Computed values

Compound & Space group & Functional & Result & experimental value \\
\hline
cubic SrF₂(110)/orthorhombic ScAlO₃(100) heterojunction & - & r²SCAN+rVV10 with HSE06 band edges & Ev(SrF₂) - Ev(ScAlO₃) -2.04 eV; Ec(SrF₂) - Ec(ScAlO₃) 0.492 eV & - \\
SiO2 & Pna21 & r2SCAN & density ρ 2.27 g/cm³; energy relative to competing phases 6 meV/atom; atomisation energy per atom 6.46 eV atom⁻¹ & SiO2 (phase not stated): cohesive energy = 433 kcal/mol; SiO2 (α tridymite, C2/c): density = 2270 kg/m³ \\